Formula & System & Theory & Remark & ΔE$_B$(O 1s, initial state) with respect to the pristine-film O average [eV] & Initial-state ΔBE(O 1s) vs. the same atom without the defect [eV] \\
\hline
InGaZnO$_4$ in a low-density amorphous state at 5.53 g/cm³ & O atom (bonded to 1 In, 1 Ga and 2 Zn; 3.23 Å from the defect) at an O vacancy holding one H (charge +1; as H on metal; the missing O was bonded to 2 In, 1 Ga and 1 Zn; nearest metals Ga at 1.8 Å, In at 2.2 Å, In at 2.6 Å, Zn at 3.6 Å and Zn at 3.7 Å) & r²SCAN & not checked against measurements; a learned potential made the glass; includes a lasting rearrangement of the glass; without the cell's charged background, about 0.2 eV higher per unit of positive charge; with the core hole its sign may differ & 0.22 & 0.17 \\